Computed values

Compound, Symmetry, Method, Remark, Result
Mn2C, Pbcn, r2SCAN meta-GGA, -, maximum atomic magnetic moment μ_max 2.56 μ_B; spontaneous magnetization 1.98 T; absolute DOS spin polarization at E_F 27 %; ferromagnetic stabilization energy relative to the lowest competing magnetic order 10 meV per magnetic atom
NiBO2, I-42d, HSE06 hybrid DFT, -, maximum atomic magnetic moment μ_max 0.93 μ_B; spontaneous magnetization 0.37 T; ferromagnetic stabilization energy relative to the lowest competing magnetic order 2.9 meV per magnetic atom
TiCF7, I4/mmm, r2SCAN+U+rVV10, the magnetic order is undecided, maximum atomic magnetic moment μ_max 0.68 μ_B; spontaneous magnetization 0.11 T; ferromagnetic stabilization energy relative to the lowest competing magnetic order 0.0 meV per magnetic atom
Mn3Fe4Co, I4/mmm, r2SCAN meta-GGA, the magnetic order is undecided, maximum atomic magnetic moment μ_max 3.70 μ_B; spontaneous magnetization 0.71 T; absolute DOS spin polarization at E_F 85 %
vanadium dioxide(M1), -, r2SCAN meta-GGA, -, maximum atomic magnetic moment μ_max 0.86 μ_B; spontaneous magnetization 0.40 T; absolute DOS spin polarization at E_F 100 %; ferromagnetic stabilization energy relative to the lowest competing magnetic order 55 meV per magnetic atom
BaTcO3, Pm-3m, r2SCAN meta-GGA, -, maximum atomic magnetic moment μ_max 1.50 μ_B; spontaneous magnetization 0.00 T; ferromagnetic stabilization energy relative to the lowest competing magnetic order -412.2 meV per magnetic atom
ThMnSiH, P4/nmm, r2SCAN meta-GGA, -, maximum atomic magnetic moment μ_max 3.01 μ_B; spontaneous magnetization 0.00 T; absolute DOS spin polarization at E_F 0.00 %; ferromagnetic stabilization energy relative to the lowest competing magnetic order -53 meV per magnetic atom
MgCr2ZrTe5, Cm, r2SCAN+rVV10, -, maximum atomic magnetic moment μ_max 3.69 μ_B; spontaneous magnetization 0.00 T; absolute DOS spin polarization at E_F 0.00 %; ferromagnetic stabilization energy relative to the lowest competing magnetic order -7 meV per magnetic atom